Calculated properties

AM05 predicts that Y2AlInN4 in No. 119 (remark: doubtful: it includes the strain energy of another functional's geometry) has a formation energy per atom of -0.94 eV/atom. MACE-MPA-0 (machine-learned potential) predicts that Ni4SeTe3 in No. 164 (P-3m1 ordered phase, 50% dissimilar pairs) has a formation energy per atom of -0.21 eV/atom. DFT-PBE predicts that Mg3Fe2Ga in Fd-3m has a formation energy per atom of -0.05 eV/atom. DFT-PBEsol gives AuAlTeSe in No. 129 a formation energy per atom of -0.16 eV/atom.